Calculated properties

| Compound | Space group | System | Theory | Result |
|---|---|---|---|---|
| triclinic ordered GeSe₀.₈₇₅S₀.₁₂₅ | P1̄, triclinic | temperature: 300 K | r²SCAN+rVV10 | median speed of heat-carrying phonons along the highest-κ direction 1.5 km/s; median phonon scattering time for heat-carrying modes in the direction of best heat conduction 18 ps |
| monoclinic platinum selenide PtSe₄ | P2₁/c, monoclinic | temperature: 300 K | r²SCAN+rVV10 | median speed of heat-carrying phonons along the highest-κ direction 1.9 km/s; median phonon scattering time for heat-carrying modes in the direction of best heat conduction 23 ps |
| Pr2Te4O11 | C2/c | at 600 K | r2SCAN meta-GGA | median speed of heat-carrying phonons along the highest-κ direction 2.0 km/s; median phonon scattering time for heat-carrying modes in the direction of best heat conduction 4.5 ps |
| orthorhombic strontium cobalt indium oxide Sr₂CoInO₅ | Cmc2₁, orthorhombic | temperature: 300 K | r²SCAN+U | median heat-carrier speed in the least thermally conductive direction 2.2 km/s; median lifetime of heat-carrying phonons along the direction of lowest thermal conductivity 9.8 ps |